Calculated properties

| compound | space group | functional | result |
|---|---|---|---|
| SrGaGeN3 | P21 | r²SCAN | mean atomic volume 13.7 Å³ per atom |
| film of CaO(100) on BiGaO3(001) | - | r²SCAN+rVV10 with HSE06 band edges | VBO (CaO − BiGaO3) 0.125 eV; CBO (CaO − BiGaO3) 2.50 eV |
| Ba2ZnN2(001) with a KMgF3(100) overlayer | - | r²SCAN+rVV10 | interface separation energy 2.09 J m-2; shortest interatomic distance across the interface 2.09 Å; interfacial dipole energy 1.12 eV |
| film of SrF2(111) on SrMg2N2(0001) | - | r²SCAN+rVV10 with HSE06 band edges | VBO (SrF2 − SrMg2N2) -6.40 eV; CBO (SrF2 − SrMg2N2) -0.276 eV |